Computed values

Within DFT-r2SCAN, IrCa2O4 in I4/mmm, #139 is found to have a density of states within about 0.2 eV of the Fermi level of 0.496 states/eV per atom.
Within DFT-PBEsol, AlNi4Nd2Si3 in P-4m2, #115 is found to have a density of states within about 0.2 eV of the Fermi level of 1.574 states/eV per atom, a spin polarisation near the Fermi level of 59.41 % and a largest spin moment on one atom of 2.928 μB.
Within DFT-r2SCAN, Ta7Mo in R-3m (+3.6% uniaxial strain along [1-100]) is found to have a density of states within about 0.2 eV of the Fermi level of 1.156 states/eV per atom, an energy relative to the unstrained cell of 11.49 meV/atom and a uniaxial stress, positive in tension of 5.813 GPa.
Within DFT (LDA), ScRhSnAl4 in P4/mmm (on the lattice of ScRhGaAl4) is found to have a density of states within about 0.2 eV of the Fermi level of 0.308 states/eV per atom.
Within mBEEF, copper indium diselenide in R-3m, #166 (under biaxial strain of +3% in the (0001) plane) is found to have a density of states within about 0.2 eV of the Fermi level of 0.460 states/eV per atom and a mean Fermi velocity of 4.081 10⁵ m/s.
Within DFT-r2SCAN, Ni7Nb in Fm-3m, #225 is found to have a density of states within about 0.2 eV of the Fermi level of 0.883 states/eV per atom, a spin polarisation near the Fermi level of -74.51 % and a largest spin moment on one atom of 0.974 μB.
Within DFT (LDA), CuCe2O4 in I4/mmm, #139 is found to have a density of states within about 0.2 eV of the Fermi level of 1.714 states/eV per atom, a spin polarisation near the Fermi level of 69.04 % and a largest spin moment on one atom of 0.488 μB.
Within r2SCAN+SOC, RhIrV2 in Cmmm, #65 ([100], [001] shear strain component = +1.8%) is found to have a density of states within about 0.2 eV of the Fermi level of 0.549 states/eV per atom.
Al3BN2P2 in P3m1, #156 was studied in DFT-HSE06, where its density of states within about 0.2 eV of the Fermi level equals 0.017 states/eV per atom.
Within DFT-r2SCAN, InBSb2 in P3m1, #156 is found to have a density of states within about 0.2 eV of the Fermi level of 0.280 states/eV per atom.
Within DFT-r2SCAN, CuPdSc2 in Fm-3m, #225 is found to have a density of states within about 0.2 eV of the Fermi level of 0.673 states/eV per atom, a mean Fermi velocity of 5.423 10⁵ m/s, a shear modulus (Hill average) of 39.28 GPa, a Young's modulus (Hill average) of 105.1 GPa, an elastic constant C11 of 152.4 GPa and an elastic constant C12 of 85.83 GPa.
Al4NiCoAg2 in P4mm, #99 (in the Ru2CoNiAl4 lattice) was studied in DFT-r2SCAN, where its density of states within about 0.2 eV of the Fermi level equals 0.208 states/eV per atom, its spin polarisation near the Fermi level equals 10.28 %, its shear modulus (Hill average) equals 89.43 GPa, its Young's modulus (Hill average) equals 236.1 GPa, its elastic constant C11 equals 272.1 GPa and its elastic constant C12 equals 189.2 GPa.
Sn2TiTe6 in C2/m was studied in vdW-DF2, where its density of states within about 0.2 eV of the Fermi level equals 0.655 states/eV per atom.
Within TM, LaAu4In3 in P4/mmm is found to have a density of states within about 0.2 eV of the Fermi level of 0.503 states/eV per atom.
Within DFT-r2SCAN, USbBi in P4/nmm (+3.6% biaxial strain in the (100) plane) (remark: doubtful: the cells may be in different spin or electronic states, so their differences needn't come from the stated change) is found to have a density of states within about 0.2 eV of the Fermi level of 0.705 states/eV per atom, a spin polarisation near the Fermi level of 44.68 %, a largest spin moment on one atom of 2.405 μB and an energy relative to the unstrained cell of -10.88 meV/atom.
Within DFT-r2SCAN, Mn2Ba3O5 in Immm, #71 is found to have a density of states within about 0.2 eV of the Fermi level of 0.136 states/eV per atom, a spin polarisation near the Fermi level of 12.00 % and a largest spin moment on one atom of 3.502 μB.